{"formula": "Na3NpHf2N6", "sg": "C2/m", "xc": "r2SCAN shifted to the HSE06 gap", "refractive index at 589 nm (perpendicular to the ab plane)": 2.65, "refractive index at 589 nm (along a)": 3.18, "refractive index at 589 nm (along b)": 3.21}
{"formula": "monoclinic VGa₂ZnO₆", "sg": "C2/c", "xc": "r2SCAN+U", "electron mass (at 11° from [101]) [m_e]": 3.0, "electron mass (at 22° from [10−1]) [m_e]": 3.3, "electron mass (along b) [m_e]": 33}
{"formula": "Ag5NiCl12", "sg": "C2/m", "xc": "r2SCAN+U+rVV10", "volume [Å³ per atom]": 22.7}
{"formula": "orthorhombic NiCu₂SiSe₄", "sg": "Fmm2", "xc": "r2SCAN meta-GGA", "calculated band gap [eV]": 0.00}
{"formula": "orthorhombic AlVTi₂", "sg": "Cmcm", "xc": "r2SCAN meta-GGA", "plasma frequency [eV]": 2.07, "rms Fermi velocity [×10⁵ m/s]": 2.19, "resistivity times mean free path [×10⁻¹⁶ Ω m²]": 27.6, "lowest plasma frequency [eV]": 1.95, "highest plasma frequency [eV]": 2.20, "resistivity times mean free path along best axis [×10⁻¹⁶ Ω m²]": 24.9}
{"formula": "monoclinic AuPdY₂", "sg": "P2₁/m", "xc": "r2SCAN meta-GGA", "absorption of a small sphere in water (400 to 700 nm) [μm²/μm³]": 27, "absorption of a small sphere in water (700 to 1350 nm) [μm²/μm³]": 6.2}
{"formula": "tetragonal PdZr₂Sb₃", "sg": "P4̄m2", "xc": "r2SCAN meta-GGA", "absorption of a small sphere in water (400 to 700 nm) [μm²/μm³]": 14, "absorption of a small sphere in water (700 to 1350 nm) [μm²/μm³]": 5.4}
{"formula": "orthorhombic UScSe₃", "sg": "Cmcm", "xc": "r2SCAN meta-GGA", "plasma frequency [eV]": 0.47, "rms Fermi velocity [×10⁵ m/s]": 1.52, "resistivity times mean free path [×10⁻¹⁶ Ω m²]": 390, "lowest plasma frequency [eV]": 0.25, "highest plasma frequency [eV]": 0.70, "resistivity times mean free path along best axis [×10⁻¹⁶ Ω m²]": 173}
{"formula": "Tl2FeF5", "sg": "P4/mmm", "xc": "r2SCAN+U", "nearest neighbours (Fe–F) [Å]": 1.92, "nearest neighbours (Tl–F) [Å]": 2.96}
{"formula": "tetragonal Ca₂SrBaSb₂O", "sg": "I4mm", "xc": "r2SCAN meta-GGA", "r2SCAN gap without the coupling [eV]": 0.97}
{"formula": "rhombohedral TlBiSe₂O₈", "sg": "R3̄", "xc": "r2SCAN meta-GGA", "energy above hull [meV/atom]": 17, "cohesive energy [eV/atom]": 3.59, "density [g/cm³]": 5.84, "formation energy with spin-orbit coupling [eV/atom]": -0.841}
{"formula": "orthorhombic Au₇Ca₂", "sg": "Cmcm", "xc": "r2SCAN meta-GGA", "interband ε2 (0.5 eV)": 104, "interband ε2 (0.75 eV)": 72, "interband ε2 (1 eV)": 34, "interband ε2 (1.25 eV)": 25, "interband ε2 (1.5 eV)": 23, "interband ε2 (2 eV)": 13}